DFT results

surface reaction Rh(acac)(ads) → Rh(CH<sub>3</sub>C(O)CHC(CH<sub>2</sub>)O)(ads) + H(ads) on Rh(100), acac: acetylacetonate by rev-vdW-DF2 (remark: this method missed its lab check) -> intrinsic activation energy of the surface step, from the adsorbed reactant 0.30 eV
cubic BP, point defect Au<sub>i</sub>, in the growth that favours it most, with chemical potentials relative to the elements of 0 eV for Au by r²SCAN with HSE06 band edges (remark: a lower state may be missing; not checked against measurements) -> formation energy E<sub>f</sub> of the defect with charge +1 for a Fermi level at the top of the valence band 7.85 eV, formation energy E<sub>f</sub> of the defect with charge 0 for a Fermi level at the top of the valence band 9.29 eV, formation energy for E<sub>F</sub> in the middle of the band gap 8.83 eV
deligation of acetylacetonate, Al(acac)Cl₂* → AlCl₂* + acac*, on Al-terminated NiAl(100), acac: acetylacetonate by optB88-vdW//rev-vdW-DF2 (remark: the same calculation in rev-vdW-DF2 missed its lab check; an adsorbate has partly split; DFT didn't follow the whole path) -> intrinsic activation energy of the surface step, from the adsorbed reactant 0.90 eV
adsorbate-free Si(111) (2×2) surface with adatoms and rest atoms, C atom (bonded to 2 H, C and S) of intact adsorbed EtSH, coverage 0.65 per nm² by HSE06 ΔSCF on r²SCAN+rVV10 geometries (remark: its lab check passed, but had no case like this; the real surface's full reconstruction is left out; at best metastable, as a reacted form is lower; less sure, as electrons probably drifted into a level that the hole pulls down) -> C 1s BE (vs. E<sub>vac</sub> of the adsorbate-free surface, one-point calibration to experiment) 291.12 eV